optB88-vdW run on LaIrAs₂ in No. 166, (112̄0) surface, 4.1 Å film finished: density of states N(E) averaged over approximately EF ± 0.2 eV = 0.774 states/eV per atom
SCAN+rVV10 run on Au3Sb2 in P-3m1, (10-11) surface, 9.5 Å film finished: density of states N(E) averaged over approximately EF ± 0.2 eV = 0.416 states/eV per atom